Simulation summary

SrMgAu2Ga2 (space group P-3m1), In substituting for Mg, 1 in 9 by PET-OMAD-S (machine-learned potential) -> substitutional energy 0.9 eV
NaBa₂Ta₃O₉ (sodium barium tantalum oxide) (space group P-3m1), sulfur at the oxygen position (S_O) (4-fold site), 1 in every 18 substituted by r2SCAN -> substitutional energy 3.7 eV
TiHf₂TaSe₈ (titanium hafnium tantalum selenide) (space group P2/m), tellurium at the selenium position (Te_Se) (site 2 of 4), 1 in every 16 substituted by optB88-vdW (remark: doubtful: it includes the strain energy of another functional's geometry) -> substitutional energy 0.7 eV
InGeTe (space group R-3m), tin at the indium position (Sn_In), 1 in every 8 substituted by r2SCAN+rVV10 -> substitutional energy 1.0 eV
YScInN3 (space group P2/m), P substituting for N (next to 3 In, 1 Sc and 2 Y), 1 in 12 by r2SCAN -> substitutional energy 2.1 eV
Pd3S (space group Cmcm), Cd substituting for Pd (10-fold site), 1 in 24 by PET-OMAD-S (machine-learned potential) -> substitutional energy 0.2 eV
Sr₂SnO₄ (strontium tin oxide) (space group Cmce), tellurium at the tin position (Te_Sn), 1 in every 4 substituted by HSE06 (remark: doubtful: it includes the strain energy of another functional's geometry) -> substitutional energy 3.4 eV
V2AlC MAX phase (space group P63/mmc), O substituting for C, 1 in 8 by OFR2 (remark: doubtful: it includes the strain energy of another functional's geometry) -> substitutional energy -1.8 eV